{"compound": "Ni", "space_group": "Fm-3m, no. 225", "system": "in tension along [100], other stresses relaxed", "method": "PBEsol", "remark": "past the first instability in PBEsol", "net magnetic moment M per 1-atom cell at tensile strain ε = 45% [μB]": 0.61}